According to HSE, the (010) facet of AlGa3InSb5 (Cm, #8) (4.4 Å film) has a specific surface energy of 0.4 J m⁻². At the HSE level, the (110) facet of MgCN2 (I-42d, #122) (6.3 Å film) shows a specific surface energy of 0.3 J m⁻².